First-principles data

At the TM level, P substituting for O (site 2 of 4) in CaTiGe2O7 (C2) (1 in 21) shows a net spin moment of the cell of 1.001 μB and a largest spin moment on one atom of 0.318 μB.

At the DFT (r2SCAN) level, the (110) facet of Ti<sub>5</sub>Co<sub>4</sub>Al (P4/mmm) (8.1 Å thick layer) (remark: doubtful) shows a work function of 4.21 eV.

At the DFT (PBEsol) level, the (100) facet of Cu<sub>2</sub>SnTe<sub>3</sub> (Imm2) (6.5 Å thick layer) shows a theoretical band gap of 0.00 eV.

At the hybrid DFT (HSE06) level, SrCaCu<sub>4</sub>O<sub>4</sub> (I-4m2) shows a theoretical band gap of 2.96 eV.

According to optB88-vdW, Zn at the In position (Zn<sub>In</sub>) (site 1 of 3) in AuInBi (P3m1) (1/12 substitution) has a density of states within about 0.4 eV of the Fermi level of 0.403 states/eV per atom.

At the DFT (PBEsol) level, Cl substituting for S (site 1 of 2) in Zn4S2SeTe (Pm) (under -2.4% of biaxial strain in the (001) plane ({10-10} on the underlying hexagonal axes), 1 in 8) shows a substitution energy of 1.29 eV.

According to HISS, the (101) facet of Fe<sub>8</sub>N (I4/mmm) (16.5 Å thick layer) has a net moment of 2.56 μB/atom.

According to DFT-LDA, Zr at the Hf position (Zr<sub>Hf</sub>) in HfTiAsP (P-6m2) (1/8 substitution) (remark: doubtful: it includes the strain energy of another functional's geometry) has a substitution energy of -0.21 eV.

At the vdW-DF-cx level, RuGaF<sub>6</sub> (R-3) shows a largest spin moment on one atom of 0.821 μB.

According to HISS, a neutral O-site vacancy (V<sub>O</sub>) (site 2 of 3) in RhPO<sub>5</sub> (C2/c) (28 atoms per supercell) has a net spin moment of the cell of 0.000 μB and a largest spin moment on one atom of 0.932 μB.

According to DFT (PBEsol), the (111) facet of Rb<sub>2</sub>PoBr<sub>6</sub> (Fm-3m) (18.7 Å thick layer) has an ionization energy of 6.42 eV.

At the HISS level, the (010) facet of MoInO<sub>4</sub> (Cmmm) (6.8 Å thick layer) (remark: doubtful: it includes the strain energy of another functional's geometry) shows a surface energy of 0.76 J/m2.